Calculated properties

hybrid DFT (HSE06) gives the (010) surface of HgCd3SeTe3 in Cm, No. 8 (t_film = 11.3 Å) a CBM depth below vacuum of 4.09 eV.
WC predicts that a neutral Br vacancy (site 3 of 3) in Li2TlMnBr6 in P-1 (30-atom cell, from the pure elements) (remark: doubtful: it includes the strain energy of another functional's geometry) has a formation energy of 1.20 eV.
HLE17 predicts that the (11-20) surface of BiCsSTe in R3m, No. 160 (t_film = 8.7 Å) has a valence band maximum below the vacuum level of 5.03 eV.
DFT (r2SCAN) predicts that Ni6PdCo2 in C2/m, No. 12 has an average DOS within approximately ±0.2 eV of the Fermi level of 1.024 states/eV per atom, a spin polarization near EF of -75.26 % and a maximum spin magnetic moment on a single atom of 1.965 Bohr magnetons.
DFT (PBEsol) gives the (100) surface of PdTa2 in Fmmm, No. 69 (t_film = 12.7 Å) a calculated electronic band gap of 0.00 eV.
DFT (r2SCAN) gives Ir2WNb3Ta4 in Amm2, No. 38 an average DOS within approximately ±0.4 eV of the Fermi level of 0.585 states/eV per atom and a ΔE_mix vs. I4/mmm Ta2W2Ir and I4/mmm Ta2Nb2Ir of -19.22 meV/atom.
DFT (r2SCAN) predicts that H_i[0] in Bi2Pd4Sr in I4/mcm, No. 140 (simulation box of 28 atoms) has an average DOS within approximately ±0.4 eV of the Fermi level of 0.451 states/eV per atom.
Measurements on Te (P3121) find an electron affinity of 4.44 eV (298 K). DFT (PBEsol) gives the (0001) surface of trigonal tellurium (t_film = 11.9 Å) a CBM depth below vacuum of 5.03 eV.
DFT (LDA) gives Ge_Cu in CuBS2 in I-42d, No. 122 (site fraction 1/8) (remark: doubtful: it includes the strain energy of another functional's geometry) a substitution energy of 3.96 eV.
DFT (r2SCAN) predicts that a (110)-oriented film of FeP4 (iron tetraphosphide) (around 9 angstroms thick, outermost phosphorus swapped out for arsenic) has a valence band maximum below the vacuum level of 5.17 eV.
hybrid DFT (HSE06) gives the (100) surface of InTl4Br5 in I4/m, No. 87 (t_film = 10.3 Å) a calculated electronic band gap of 3.12 eV.
DFT (PBEsol) gives the (101) surface of Bi2SnGa2 in I4/mmm, No. 139 (t_film = 3.7 Å) a work function φ of 4.36 eV.